Compound & Symmetry & System & Method & Remark & net spin moment [μB/atom] \\
\hline
YMoGe & P4/nmm, No. 129 & - & r²SCAN+rVV10 & - & 0.13 \\
MnPtNi₄ & Cmmm, No. 65 & uniaxially strained by -0.75% along [100] & HSE12s & - & 1.44 \\
B2 TiCo & Pm-3m & +4.5% shear strain between [001] and [110] & LDA & - & 0.00 \\
Ba₄FeCoO₆ & C2/m, No. 12 & - & r²SCAN & - & 0.42 \\
PtMn & Pm-3m & on the lattice of NiMn & HSE06 & - & 2.35 \\
FePtNi₂B₂ & Fmm2, No. 42 & - & PBEsol & - & 0.30 \\
HgMn3SeTe3 & P3m1 & - & r²SCAN & not the ground state & 1.88 \\
B2 ZnMn & - & same cell size and shape as TaMn & r²SCAN & - & 1.86 \\
Mn₂OsSn & F-43m, No. 216 & - & LDA & doubtful & 0.51 \\
LiMn2GaO4 & I-42m & - & mBJ & not the ground state & 1.25 \\
Fe5Ge & Cmmm & - & PBEsol & doubtful: it relaxed to a cell whose proportions differ from the given one's by over 8% & 1.46 \\
CrGa & Cmcm, No. 63 & - & mBEEF & - & 0.56 \\